Simulation summary

formula, space group, functional, result
PdRu6P4, P-6m2, DFT-r2SCAN, Ru-4d N(EF) per eV per Ru atom 0.91; Pd-4d N(EF) per eV per Pd atom 0.64; P-3p N(EF) per eV per P atom 0.13
PtBaSi2, R-3m, DFT-r2SCAN, Ba-5d N(EF) per eV per Ba atom 0.41; Pt-5d N(EF) per eV per Pt atom 0.15; Si-3p N(EF) per eV per Si atom 0.29
Zr2ScCaN4, Imma, DFT-r2SCAN, Ca-3d N(EF) per eV per Ca atom 0.10; Sc-3d N(EF) per eV per Sc atom 0.29; Zr-4d N(EF) per eV per Zr atom 0.30; N-2p N(EF) per eV per N atom 0.058
SnTeSe4, P2/m, r2SCAN+rVV10, Sn-5s N(EF) per eV per Sn atom 0.011; Sn-5p N(EF) per eV per Sn atom 0.002; Te-5s N(EF) per eV per Te atom 0.029; Te-5p N(EF) per eV per Te atom 0.001; Se-4p N(EF) per eV per Se atom 0.054
Mo2Ni6Ir, Fmmm, DFT-r2SCAN, Mo-4d N(EF) per eV per Mo atom 1.02; Ni-3d N(EF) per eV per Ni atom 0.85; Ir-5d N(EF) per eV per Ir atom 0.76
ZnNi2Mg2, P4/mbm, DFT-r2SCAN, Ni-3d N(EF) per eV per Ni atom 0.81; Zn-3d N(EF) per eV per Zn atom 0.016
RuCaGe2, P2_1/m, DFT-r2SCAN, Ca-3d N(EF) per eV per Ca atom 0.30; Ru-4d N(EF) per eV per Ru atom 0.69; Ge-4s N(EF) per eV per Ge atom 0.039; Ge-4p N(EF) per eV per Ge atom 0.24
Sn3ScAg2Te6, C2/m, r2SCAN+rVV10, Ag-4d N(EF) per eV per Ag atom 0.079; Sc-3d N(EF) per eV per Sc atom 0.27; Sn-5s N(EF) per eV per Sn atom 0.17; Sn-5p N(EF) per eV per Sn atom 0.078; Te-5s N(EF) per eV per Te atom 0.010; Te-5p N(EF) per eV per Te atom 0.27
Zn4Ir2Ni, I4/mmm, DFT-r2SCAN, Ni-3d N(EF) per eV per Ni atom 0.16; Ir-5d N(EF) per eV per Ir atom 0.23; Zn-3d N(EF) per eV per Zn atom 0.010
Cr8ZnAg3Se16, R3m, DFT-r2SCAN, Ag-4d N(EF) per eV per Ag atom 0.23; Zn-3d N(EF) per eV per Zn atom 0.015; Cr-3d N(EF) per eV per Cr atom 0.22; Se-4p N(EF) per eV per Se atom 0.44
Ni3Ba, P6_3/mmc, DFT-r2SCAN, Ba-5d N(EF) per eV per Ba atom 0.15; Ni-3d N(EF) per eV per Ni atom 0.99
Ni8Zr3Mg, R3m, DFT-r2SCAN, Zr-4d N(EF) per eV per Zr atom 0.58; Ni-3d N(EF) per eV per Ni atom 0.59
SnInNi3Se2, R-3m, DFT-r2SCAN, Ni-3d N(EF) per eV per Ni atom 0.62; In-5s N(EF) per eV per In atom 0.25; In-5p N(EF) per eV per In atom 0.19; Sn-5s N(EF) per eV per Sn atom 0.089; Sn-5p N(EF) per eV per Sn atom 0.28; Se-4p N(EF) per eV per Se atom 0.29
MnScLaGe2, I-4m2, DFT-r2SCAN, La-5d N(EF) per eV per La atom 0.18; La-4f N(EF) per eV per La atom 0.021; Sc-3d N(EF) per eV per Sc atom 0.15; Mn-3d N(EF) per eV per Mn atom 0.075; Ge-4s N(EF) per eV per Ge atom 0.004; Ge-4p N(EF) per eV per Ge atom 0.057
PtGe2, P-1, DFT-r2SCAN, Pt-5d N(EF) per eV per Pt atom 0.19; Ge-4s N(EF) per eV per Ge atom 0.061; Ge-4p N(EF) per eV per Ge atom 0.22
OsRuEuP2, I-4m2, DFT-r2SCAN, Eu-5d N(EF) per eV per Eu atom 0.25; Eu-4f N(EF) per eV per Eu atom 0.58; Ru-4d N(EF) per eV per Ru atom 0.39; Os-5d N(EF) per eV per Os atom 0.37; P-3p N(EF) per eV per P atom 0.20
Ag2K3F7, Ccce, DFT-r2SCAN, Ag-4d N(EF) per eV per Ag atom 0.77; F-2p N(EF) per eV per F atom 0.16
WC-type VN, P-6m2, DFT-r2SCAN, V-3d N(EF) per eV per V atom 0.19; N-2p N(EF) per eV per N atom 0.013
Cu2Ni4Si7, C2/m, DFT-r2SCAN, Ni-3d N(EF) per eV per Ni atom 0.14; Cu-3d N(EF) per eV per Cu atom 0.069; Si-3p N(EF) per eV per Si atom 0.15
Y2Au6Al3, R-3c, DFT-r2SCAN, Y-4d N(EF) per eV per Y atom 0.93; Au-5d N(EF) per eV per Au atom 0.069; Al-3p N(EF) per eV per Al atom 0.32
Sn2GaPd8, Immm, DFT-r2SCAN, Pd-4d N(EF) per eV per Pd atom 0.20; Ga-4s N(EF) per eV per Ga atom 0.071; Ga-4p N(EF) per eV per Ga atom 0.31; Sn-5s N(EF) per eV per Sn atom 0.072; Sn-5p N(EF) per eV per Sn atom 0.33
CuAgYTe3, P2_1/m, r2SCAN+rVV10, Ag-4d N(EF) per eV per Ag atom 0.21; Y-4d N(EF) per eV per Y atom 0.27; Cu-3d N(EF) per eV per Cu atom 0.18; Te-5s N(EF) per eV per Te atom 0.010; Te-5p N(EF) per eV per Te atom 0.66
Co5RhAl6, Cmmm, DFT-r2SCAN, Co-3d N(EF) per eV per Co atom 0.26; Rh-4d N(EF) per eV per Rh atom 0.15; Al-3p N(EF) per eV per Al atom 0.087
NiIr3, I4/mmm, DFT-r2SCAN, Ni-3d N(EF) per eV per Ni atom 1.17; Ir-5d N(EF) per eV per Ir atom 0.86
Rh5CrSc6, Immm, DFT-r2SCAN, Sc-3d N(EF) per eV per Sc atom 0.19; Cr-3d N(EF) per eV per Cr atom 0.18; Rh-4d N(EF) per eV per Rh atom 0.21
IrTbGe2, Immm, DFT-r2SCAN, Tb-5d N(EF) per eV per Tb atom 0.38; Ir-5d N(EF) per eV per Ir atom 0.30; Ge-4s N(EF) per eV per Ge atom 0.021; Ge-4p N(EF) per eV per Ge atom 0.18
Y2RuF2, I4/mmm, DFT-r2SCAN, Y-4d N(EF) per eV per Y atom 0.30; Ru-4d N(EF) per eV per Ru atom 0.15; F-2p N(EF) per eV per F atom 0.014
GaCu4La2Ge3, P-4m2, DFT-r2SCAN, La-5d N(EF) per eV per La atom 0.54; La-4f N(EF) per eV per La atom 0.090; Cu-3d N(EF) per eV per Cu atom 0.14; Ga-4s N(EF) per eV per Ga atom 0.073; Ga-4p N(EF) per eV per Ga atom 0.34; Ge-4s N(EF) per eV per Ge atom 0.030
Pd2Ca8Sb, C2/m, DFT-r2SCAN, Ca-3d N(EF) per eV per Ca atom 0.46; Pd-4d N(EF) per eV per Pd atom 0.074; Sb-5s N(EF) per eV per Sb atom 0.016; Sb-5p N(EF) per eV per Sb atom 0.17
Ni2Fe, Immm, DFT-r2SCAN, Fe-3d N(EF) per eV per Fe atom 0.46; Ni-3d N(EF) per eV per Ni atom 0.57
AgSrBaGe3, Fmmm, DFT-r2SCAN, Ba-5d N(EF) per eV per Ba atom 0.14; Sr-4d N(EF) per eV per Sr atom 0.19; Ag-4d N(EF) per eV per Ag atom 0.012; Ge-4s N(EF) per eV per Ge atom 0.003; Ge-4p N(EF) per eV per Ge atom 0.13
SrMg2Zn4, I4/mmm, DFT-r2SCAN, Sr-4d N(EF) per eV per Sr atom 0.37; Zn-3d N(EF) per eV per Zn atom 0.003